rhombohedral Na₂TeCl₆ [R3̄]
functional: r2SCAN+rVV10
energy cost of exfoliation per unit area (ΔE_exf): 9.7 meV Å⁻²
E_exf per atom: 44 meV per atom
IE (monolayer): 7.62 eV

monoclinic C₃₄H₂₈CaN₂O₈P₂ [C2]
functional: r2SCAN+rVV10
energy cost of exfoliation per unit area (ΔE_exf): 13.5 meV Å⁻²
E_exf per atom: 12 meV per atom
IE (monolayer): 6.21 eV
χ (monolayer): 3.24 eV

CrI3 [C2/m]
functional: r2SCAN+U+rVV10
energy cost of exfoliation per unit area (ΔE_exf): 13.8 meV Å⁻²
E_exf per atom: 71 meV per atom
IE (monolayer): 6.12 eV
χ (monolayer): 4.74 eV

monoclinic InPS₄ [C2/m]
functional: r2SCAN+rVV10
energy cost of exfoliation per unit area (ΔE_exf): 15.9 meV Å⁻²
E_exf per atom: 60 meV per atom
IE (monolayer): 6.44 eV
χ (monolayer): 4.50 eV

monoclinic ZrPaSe₄ [C2/m]
functional: r2SCAN+rVV10
energy cost of exfoliation per unit area (ΔE_exf): 16.6 meV Å⁻²
E_exf per atom: 75 meV per atom
exfoliation energy relative to a lower-energy bulk stacking: 17.5 meV Å⁻²
Φ_monolayer: 4.83 eV
single-layer total magnetization: 1 μB per formula unit

hexagonal germanium diiodide [P6₃mc]
functional: r2SCAN+rVV10
energy cost of exfoliation per unit area (ΔE_exf): 13.5 meV Å⁻²
E_exf per atom: 69 meV per atom
IE (monolayer): 6.01 eV

monoclinic PtTa₂Se₆ [C2/m]
functional: r2SCAN+rVV10
energy cost of exfoliation per unit area (ΔE_exf): 22.5 meV Å⁻²
E_exf per atom: 81 meV per atom
single-layer electronic density of states at the Fermi energy: 0.16 per eV per atom
monolayer band overlap: 0.46 eV
Φ_monolayer: 5.20 eV

triclinic NaSCN·2H₂O [P1̄]
functional: r2SCAN+rVV10
energy cost of exfoliation per unit area (ΔE_exf): 23.8 meV Å⁻²
E_exf per atom: 49 meV per atom
IE (monolayer): 6.09 eV
χ (monolayer): 1.38 eV

orthorhombic CrAlSe₃ [Cmc2₁]
functional: r2SCAN+rVV10
energy cost of exfoliation per unit area (ΔE_exf): 18.2 meV Å⁻²
E_exf per atom: 42 meV per atom
IE (monolayer): 6.08 eV
χ (monolayer): 5.08 eV

monoclinic Zn(NO₃)₂·2H₂O [P2₁/c]
functional: r2SCAN+rVV10
energy cost of exfoliation per unit area (ΔE_exf): 32.0 meV Å⁻²
E_exf per atom: 53 meV per atom
E_exf (unrelaxed layer): 41.4 meV Å⁻²
IE (monolayer): 7.60 eV

orthorhombic IrSrBa₂ [Cmmm]
functional: r2SCAN+rVV10
energy cost of exfoliation per unit area (ΔE_exf): 24.2 meV Å⁻²
E_exf per atom: 161 meV per atom
exfoliation energy relative to a lower-energy bulk stacking: 29.9 meV Å⁻²
single-layer electronic density of states at the Fermi energy: 0.32 per eV per atom
Φ_monolayer: 2.22 eV

orthorhombic UO₂Br [Cmcm]
functional: r2SCAN+rVV10
energy cost of exfoliation per unit area (ΔE_exf): 14.0 meV Å⁻²
E_exf per atom: 29 meV per atom
IE (monolayer): 6.77 eV

ZrSeS [P21/m]
functional: r2SCAN+rVV10
energy cost of exfoliation per unit area (ΔE_exf): 17.8 meV Å⁻²
E_exf per atom: 71 meV per atom
exfoliation energy relative to a lower-energy bulk stacking: 18.1 meV Å⁻²
IE (monolayer): 6.27 eV

monoclinic Au₃Sb₂F₁₈ [P2₁/c]
functional: r2SCAN+rVV10
energy cost of exfoliation per unit area (ΔE_exf): 25.7 meV Å⁻²
E_exf per atom: 46 meV per atom
IE (monolayer): 9.48 eV
χ (monolayer): 8.25 eV

monoclinic RhBa₃ [C2/m]
functional: r2SCAN+rVV10
energy cost of exfoliation per unit area (ΔE_exf): 32.5 meV Å⁻²
E_exf per atom: 212 meV per atom
single-layer electronic density of states at the Fermi energy: 0.72 per eV per atom
Φ_monolayer: 2.43 eV
monolayer thickness between outermost atomic centers: 3.32 angstrom

monoclinic Pd₂CaBa₃ [C2/m]
functional: r2SCAN+rVV10
energy cost of exfoliation per unit area (ΔE_exf): 34.4 meV Å⁻²
E_exf per atom: 200 meV per atom
single-layer electronic density of states at the Fermi energy: 0.87 per eV per atom
Φ_monolayer: 2.29 eV
single-layer total magnetization: 0.19 μB per formula unit

GeO [Pmn21]
functional: r2SCAN+rVV10
energy cost of exfoliation per unit area (ΔE_exf): 21.9 meV Å⁻²
E_exf per atom: 75 meV per atom
E_exf (unrelaxed layer): 26.3 meV Å⁻²
IE (monolayer): 6.15 eV

rhombohedral cadmium phosphorus triselenide [R3̄]
functional: r2SCAN+rVV10
energy cost of exfoliation per unit area (ΔE_exf): 16.4 meV Å⁻²
E_exf per atom: 60 meV per atom
IE (monolayer): 5.89 eV
χ (monolayer): 4.04 eV

rhombohedral CuSrBaGe [R3m]
functional: r2SCAN+rVV10
energy cost of exfoliation per unit area (ΔE_exf): 43.3 meV Å⁻²
E_exf per atom: 177 meV per atom
exfoliation energy relative to a lower-energy bulk stacking: 44.1 meV Å⁻²
single-layer electronic density of states at the Fermi energy: 0.98 per eV per atom
vacuum level difference between the two sides of the monolayer: 0.07 eV

trigonal PbCe₂At₂ [P3̄m1]
functional: r2SCAN+rVV10
energy cost of exfoliation per unit area (ΔE_exf): 13.2 meV Å⁻²
E_exf per atom: 49 meV per atom
exfoliation energy relative to a lower-energy bulk stacking: 13.6 meV Å⁻²

monoclinic thallium carbonate [C2/m]
functional: r2SCAN+rVV10
energy cost of exfoliation per unit area (ΔE_exf): 21.7 meV Å⁻²
E_exf per atom: 72 meV per atom
IE (monolayer): 5.61 eV

monoclinic Tl₂Se₃O₉ [P2₁/c]
functional: r2SCAN+rVV10
energy cost of exfoliation per unit area (ΔE_exf): 20.7 meV Å⁻²
E_exf per atom: 38 meV per atom
IE (monolayer): 7.12 eV
χ (monolayer): 4.07 eV

rhombohedral Ca₃Sb₂Te₂S₄ [R3̄m]
functional: r2SCAN+rVV10
energy cost of exfoliation per unit area (ΔE_exf): 19.2 meV Å⁻²
E_exf per atom: 25 meV per atom
IE (monolayer): 5.22 eV

CrRhSe4 [C2/m]
functional: r2SCAN+rVV10
energy cost of exfoliation per unit area (ΔE_exf): 30.1 meV Å⁻²
E_exf per atom: 110 meV per atom
E_exf (unrelaxed layer): 39.1 meV Å⁻²
single-layer electronic density of states at the Fermi energy: 0.62 per eV per atom
Φ_monolayer: 5.82 eV